{"formula": "VCrFeSi", "sg": "F-43m", "case": "(110) surface, 4.0 Å film", "xc": "DFT-PBEsol", "remark": "doubtful", "work function Φ [eV]": 4.65}
{"formula": "Pb3SnSeTe3", "sg": "R3m", "case": "I substituting for Te (site 1 of 3), 1 in 12", "xc": "r2SCAN-L", "computed max. energy gap near E_F [eV]": 0.608, "computed ε(lowest unoccupied) − ε(highest occupied) [eV]": 0.000}
{"formula": "Sn2Pb3S4Se", "sg": "#107", "xc": "DFT-PBEsol", "volume [Å^3/atom]": 25.4}
{"formula": "Rh4UYB4C2", "sg": "#65", "xc": "AM05", "net spin moment [μ_B/atom]": 0.12}
{"formula": "Ca4N2ClI", "sg": "#166", "xc": "DFT-PBEsol", "effective mass of electrons [m0]": 0.55}
{"formula": "AlMn", "sg": "#221", "xc": "DFT-PBEsol", "volume [Å^3/atom]": 12.4}
{"formula": "ZnKRbGe", "sg": "#38", "xc": "DFT (r2SCAN)", "computed max. energy gap near E_F [eV]": 0.578, "computed ε(lowest unoccupied) − ε(highest occupied) [eV]": 0.578}
{"formula": "trirutile Bi2MgO6", "case": "Pb(Bi) defect, with 12.5% lead", "xc": "DFT (LDA)", "computed ε(lowest unoccupied) − ε(highest occupied) [eV]": 0.000}
{"formula": "Ti2MoAl", "sg": "P4/mmm", "xc": "DFT (r2SCAN)", "cell length a [angstrom]": 3.248, "c [angstrom]": 6.084}
{"formula": "IrZnF6", "sg": "#148", "case": "Fe(Ir) defect, 1 of 4 replaced", "xc": "DFT-PBEsol", "DOS within ~0.4 eV of E_F [states/eV per atom]": 0.474, "spin polarisation near the Fermi level [%]": -57.98, "net spin magnetization integrated over the cell [μ_B]": 8.989, "maximum local spin moment [μ_B]": 4.046}
{"formula": "SnTiPb2O6", "sg": "#146", "xc": "DFT (r2SCAN)", "cell length a [angstrom]": 5.306, "c [angstrom]": 20.73}
{"formula": "IrAu8", "sg": "I4/mmm", "case": "(110) surface, 6.1 Å film", "xc": "DFT-PBEsol", "DOS within ~0.2 eV of E_F [states/eV per atom]": 0.646}
{"formula": "Al3Ra2BaSi3H3", "sg": "#146", "xc": "DFT-PBEsol", "ΔE_f [eV per atom]": -0.42}
{"formula": "AlGa6Mg", "sg": "#123", "case": "neutral V(Al) defect, 32-atom supercell, referenced to the pure elements", "xc": "r2SCAN+SOC", "E_form [eV]": -0.25}
{"formula": "(110) NiRuSc2 surface", "sg": "#225", "case": "film thickness 8.9 Å", "xc": "r2SCAN+rVV10", "DOS within ~0.2 eV of E_F [states/eV per atom]": 0.651}
{"formula": "ScTiCu4Al2", "sg": "P4/mmm", "case": "neutral Sc vacancy, 32-atom cell", "xc": "rev-vdW-DF2", "DOS within ~0.4 eV of E_F [states/eV per atom]": 0.429}